Simulation summary

formula; space group; system; functional; largest spin moment on one atom [μB]; mean in-plane stress, positive in tension [GPa]
ErSi2; P6/mmm; -1% biaxial strain in the (0001) plane; PBEsol; 2.364; -1.488